DFT results

formula & symmetry & functional & remark & K$_0$ [GPa] \\
\hline
TiPd$_2$In & Fm-3m, no. 225 & r²SCAN & - & 159 \\
SrAu4Sb & F-43m & r²SCAN & - & 96 \\
Mg2ZnCdSn2O8 & Imm2 & PBE0 & - & 147 \\
Rb4OCl2 & I4/mmm & GGA-PBEsol & - & 16 \\
V$_3$CrMo & Cmcm, no. 63 & PET-OMat-S (machine-learned potential) & - & 202 \\
YCuGa$_5$ & P4/mmm, no. 123 & SevenNet-l3i5 (machine-learned potential) & - & 75 \\
Mg$_2$Rh$_6$C & Fm-3m, no. 225 & GGA-PBEsol & - & 216 \\
GeSi$_{11}$ & Pmm2, no. 25 & LDA & - & 95 \\
CsLiOsO$_4$ & I-4, no. 82 & GGA-PBEsol & - & 16 \\
Ba3Ga2O6 & I4/mmm & GGA-PBEsol & - & 107 \\
Y$_2$Pt$_6$B & Fm-3m, no. 225 & SevenNet-l3i5 (machine-learned potential) & doubtful: the cell is unstable against strain in DFT & 180 \\
AsInO$_3$ & Pna2$_1$, no. 33 & GGA-PBEsol & - & 98 \\
LiMgP & R-3m, no. 166 & GGA-PBEsol & - & 51 \\
Ru2AlGa & P4/mmm & GGA-PBEsol & - & 226 \\
YCu2Ag2Zn2 & Imm2 & GGA-PBEsol & - & 109 \\
TaPt$_2$Se$_5$Te & Cm, no. 8 & rVV10 & - & 44 \\
ScTaN$_2$O & Pmc2$_1$, no. 26 & GGA-PBEsol & - & 153 \\
BaPtGa$_2$ & R-3m, no. 166 & GGA-PBEsol & - & 67 \\
HfPdAgCd & F-43m, no. 216 & PET-OMAD-S (machine-learned potential) & - & 132 \\
CuCdAlS$_3$ & Cm, no. 8 & GGA-PBEsol & - & 78 \\
ScIrCoGa & F-43m & MACE-MPA-0 (machine-learned potential) & - & 174 \\
BaMgAu2Al2 & P-3m1 & GGA-PBEsol & - & 65 \\
NaLi$_2$Tl$_2$Br$_5$ & Cm, no. 8 & PET-MAD-S 1.6 (machine-learned potential) & - & 20 \\
Y$_2$Sc$_6$N & Fm-3m, no. 225 & GGA-PBEsol & - & 48 \\
SrGaB$_2$O$_6$ & R-3, no. 148 & GGA-PBEsol & - & 108 \\
Zr$_2$CTe & P6$_3$/mmc, no. 194 & PET-MAD-S 1.6 (machine-learned potential) & - & 130 \\
CsGaAsH & P3m1, no. 156 & PET-OMat-S (machine-learned potential) & - & 29 \\
monoclinic TaGaOCl4 & C2 & rVV10 & - & 26 \\
Ba$_2$SiGeO$_6$ & P2$_1$, no. 4 & rigid-ion Morse (force field) & - & 37 \\
CuAl4InO8 & R3m & GGA-PBEsol & - & 182 \\
MgAg$_2$SiSe$_4$ & I-4, no. 82 & HSE & - & 50 \\
BaCoO$_2$ & Cmcm, no. 63 & GGA-PBEsol & - & 97 \\